Calculated properties

| Formula | Symmetry | Functional | Remark | Formation energy [eV per atom] | measured |
|---|---|---|---|---|---|
| CoPd2GeSb7 | P1 | GGA-PBEsol | - | -0.15 | - |
| Ni$_6$Cu$_2$SnPb$_{11}$ | Pm, no. 6 | LDA | doubtful: it includes the strain energy of another functional's geometry | 0.19 | - |
| ordered Ga$_2$SiTe$_{0.5}$Se$_{0.5}$ | I-4, no. 82 | AM05 | doubtful: it includes the strain energy of another functional's geometry | -0.17 | - |
| Ag2ZnSnO4 | Pc | r²SCAN | - | -1.03 | - |
| HfNb2Sn | P21/m | MACE-MPA-0 (machine-learned potential) | - | -0.17 | - |
| MgTiIrAl | F-43m, no. 216 | r2SCAN+SOC | - | -0.73 | - |
| C11b Ti$_2$Pd | - | r2SCAN+SOC | doubtful: it includes the strain energy of another functional's geometry | -0.47 | - |
| BaZnGa | P6$_3$/mmc, no. 194 | HSE06 | doubtful: it includes the strain energy of another functional's geometry | -0.30 | - |
| Sn2Se3 | P-3m1 | r2SCAN+D3(BJ) | - | -0.43 | - |
| Be$_2$Cd$_2$SnPb$_3$As$_8$ | C2, no. 5 | GGA-PBEsol | - | 0.01 | - |
| BiTeS | C2/m, no. 12 | r²SCAN | doubtful: it includes the strain energy of another functional's geometry | -0.26 | - |
| ordered Cd$_{0.4}$Zn$_{0.6}$S$_{0.2}$Te$_{0.8}$ | R3m, no. 160 | r2SCAN+rVV10 | - | -0.53 | - |
| ordered Hg$_{0.5}$Zn$_{0.5}$S$_{0.5}$Te$_{0.5}$ | P-4m2, no. 115 | r2SCAN+D4 | doubtful: it includes the strain energy of another functional's geometry | -0.43 | - |
| YVGe | P4/nmm, no. 129 | r2SCAN+D3(BJ) | - | -0.68 | - |
| Zr$_4$Pt$_2$NiPd | Pm, no. 6 | LAK | doubtful: it includes the strain energy of another functional's geometry | -0.83 | - |
| ScNb2B4 | Immm | r2SCAN+rVV10 | - | -0.89 | - |
| TeSeO$_4$ | Ima2, no. 46 | MACE-MPA-0 (machine-learned potential) | - | -1.07 | - |
| Mg$_{14}$YSc | P4/mmm, no. 123 | BEEF-vdW | - | -0.02 | - |
| Cd6S5Se | Cm | WC | doubtful: it includes the strain energy of another functional's geometry | -0.60 | - |
| CrAlSe$_3$ | P2$_1$/m, no. 11 | r2SCAN+rVV10 | - | -0.88 | - |
| Ba2CuZn7 | P-4m2 | GGA-PBEsol | doubtful: it relaxed to a cell whose proportions differ from the given one's by over 8% | -0.13 | - |
| ordered MoS$_{0.5}$Te$_{0.75}$Se$_{0.75}$ | Pm, no. 6 | r2SCAN+rVV10 | - | -0.63 | - |
| Pd$_3$Si | I-4, no. 82 | HSE06 | - | -0.74 | Pd3Si (Pnma): formation enthalpy -253 kJ/mol (298 K) |
| ordered AlP$_{0.25}$As$_{0.25}$Sb$_{0.5}$ | Amm2, no. 38 | PET-OMat-S (machine-learned potential) | - | -0.30 | - |
| ordered Hf$_{0.5}$Ti$_{0.5}$In$_{0.5}$Al$_{0.5}$ | I4/mmm, no. 139 | HSE06 | - | -0.34 | - |
| Ca3PBr3 | Pm-3m | GGA-PBEsol | - | -1.88 | - |
| Ti$_3$Ir$_2$Zn$_3$ | P-62m, no. 189 | r2SCAN+SOC | doubtful: it includes the strain energy of another functional's geometry | -0.56 | - |
| Cd$_3$HgMg$_2$O$_6$ | P1, no. 1 | r²SCAN | - | -1.61 | - |
| Cd$_2$HgSeTe$_2$ | P3m1, no. 156 | HSE06 | - | -0.51 | - |
| HfZrTaTe$_2$Se$_4$ | Cm, no. 8 | LDA | doubtful: it includes the strain energy of another functional's geometry | -0.95 | - |
| Ca$_2$ScTaO$_6$ | Fm-3m, no. 225 | GGA-PBEsol | - | -3.17 | - |
| CaSc$_4$Ga$_5$ | P4/mmm, no. 123 | r2SCAN+D3(BJ) | - | -0.64 | - |